{"formula": "triclinic InGa3Al2As6", "sg": "P1", "case": "neutral interstitial Li (Li_i), 36-atom cell", "xc": "LDA", "calculated largest E_g near the Fermi energy [eV]": 0.620, "calculated occupied-unoccupied gap [eV]": 0.000}
{"formula": "monoclinic ordered BaAs2.5P0.5", "sg": "Cm", "xc": "PET-OMat-S (machine-learned potential)", "modulus of rigidity (Hill average) [GPa]": 18.29, "Hill Young's modulus E_H [GPa]": 46.75, "maximum phonon frequency at Γ (simulation cell) [cm^-1]": 330.0, "excess enthalpy over a mechanical mixture of C2/m BaP3 and C2/m BaAs3 [meV per atom]": 7.896, "Hill-averaged Poisson ratio": 0.278, "longitudinal sound velocity v_l (polycrystalline) [km s⁻¹]": 3.464}
{"formula": "In12SnBi3", "sg": "P4/mmm", "case": "neutral In vacancy (site 1 of 5), 32-atom cell, from the pure elements", "xc": "r2SCAN", "remark": "doubtful: it relaxed to a cell whose proportions differ from the given one's by over 8%", "defect formation enthalpy ΔH_f [eV]": 0.41}
{"formula": "L-Mg2NF", "case": "(001) slab, 7.5 Å film", "xc": "MS-B86bl", "electron affinity (EA) [eV]": 1.88}